ωB97M-V//r2SCAN+rVV10 run on a-SiO2 (4.1 OH/nm²), tetrakis(dimethylamido)hafnium adsorbed on a full inhibitor layer of benzotriazole (bound by benzotriazole + OH* → C6H4N3* + H2O; 2.1 per nm²), less one molecule per cell,, lateral cell area: 1.45 nm² (remark: not checked against measurements; one patch of a glass that a learned potential made; the reference layer relaxed to a lower form; the slab has a lower form) finished: energy of molecular adsorption, with negative values meaning bound = -1.09 eV